Calculated properties

amorphous phase of SiO$_2$, one NO molecule, at one cell's limiting aperture, a ring window of 7 Si and 7 O atoms, centered 2.07 Å from the closest atom of the undeformed glass, nearest contact N–O 2.58 Å | r2SCAN+rVV10 (remark: a learned potential made the glass; the search can miss sites where the gas takes an electron or reacts) | diffusion jump length λ: 4.7 Å | maximum net host-atom displacement Δr$_{max}$ for the jump: 0.3 Å | activation energy for that single hop out of the shallower well (coarser computational settings): 0.43 eV | energy barrier for that single jump from its lower-energy side at coarser settings: 0.70 eV